* AgTlTe [Pnma]: PBEsol calculated smallest direct gap 0.631 eV
* PtTa$_2$S$_3$Se$_3$ [P3m1]: LDA density of states within about 0.2 eV of the Fermi level 0.453 states/eV per atom
* Nb$_5$TaC$_3$N$_3$ [P3m1]: HSE06 energy of formation -0.9 eV per atom
* monoclinic Cu$_2$GeS$_3$, ε$_{biax}$ = +1.5% in the (001) plane, all other strains zero: r²SCAN (remark: without LO-TO splitting) top optical phonon 380 cm⁻¹